Computed values

Calculations on an atomically thin sheet of TlHCl₂ (space group P2₁/m) (3L) with HSE06 yield a theoretical smallest direct gap of 4.269 eV.
With PBEsol, we obtain for Ga₃Co₄Mg (space group R3̄m) an elastic constant C33 of 343.6 GPa, an elastic constant C44 of 85.78 GPa, a Poisson's ratio (Hill average) of 0.264, a longitudinal speed of sound in a polycrystal of 6.076 km/s, a transverse speed of sound in a polycrystal of 3.441 km/s and an elastic Debye temperature of 501.5 K.
Calculations on a V_F× center (next to 2 Cd) in CdK₂CsF₅ (space group Immm) (supercell of 36 atoms) with r2SCAN+rVV10 yield a net spin moment of the cell of 1 μB and a largest spin moment on one atom of 0.063 μB.
With r2SCAN+SOC, we obtain for GaMg (space group P6̄m2) a density of states within about 0.2 eV of the Fermi level of 0.342 states/eV per atom and a mean Fermi velocity of 12.76 10⁵ m/s.
Calculations on NbTiCAs (space group P6̄m2) with PET-MAD-S 1.6 (machine-learned potential) yield a formation energy of -0.94 eV per atom.
With DD-r2SCANH, we obtain for a Pd_Mg center in MoMgN₂ (space group P6₃/mmc) (1 in every 8 substituted) a theoretical widest gap near the Fermi level of 0.803 eV.
Calculations on the (100) surface of CaSnO3 (space group Pnma) (5.7 Å film) with HSE06 yield a surface energy of 1.18 J/m².
With r2SCAN+rVV10, we obtain for an In_Mg center in Zn₂AuY₄Mg (space group R3̄m) (1 in every 4 substituted) a density of states within about 0.4 eV of the Fermi level of 0.673 states/eV per atom.
Calculations on TaBa₂As₃ (100) (space group Cmcm) (6.4 Å thick) with SG4 (remark: doubtful) yield a density of states within about 0.2 eV of the Fermi level of 0.353 states/eV per atom.
Calculations on the (100) surface of TaW4 (space group I4/m) (17.8 Å film) with r2SCAN+SOC yield a density of states within about 0.2 eV of the Fermi level of 0.542 states/eV per atom.
Calculations on HfMnAs₂O₈ (space group I4̄m2) with PBEsol (remark: not the ground state) yield a largest spin moment on one atom of 4.321 μB.
Calculations on a Ni_Al center (13-fold site) in Al₆Ru₅ (space group C2/m) (1 in every 18 substituted) with PBEsol yield a substitution energy of 1.82 eV.